## parallel bilayer WSi₂N₄ at the midpoint between the AbBcBbA BcCaCcB and AbBcBbA CaAbAaC stackings, biaxial strain of -4%, stacking sequence read from the bottom up, capital letters denote anions
HSE06-D3(BJ) on r²SCAN+rVV10 geometries results
remark: not checked against measurements; sensitive to the layer spacing, which this method didn't relax
relative energy with respect to AbBcBbA BcCaCcB stacking: 14.14 meV per unit cell

## bilayer of WSiGeN4 (N-Si-N-W-N-Ge-N from the bottom) on MoSi2N4 in AbBcBbA CaAbAaC stacking, stacking sequence read from the bottom up, capital letters denote anions, lattice-matched by strain
HSE06-D3(BJ) on r²SCAN+rVV10 geometries results
remark: not checked against measurements; sensitive to the layer spacing, which this method didn't relax
relative energy with respect to AbBcBbA BcCaCcB stacking: 0.08 meV per unit cell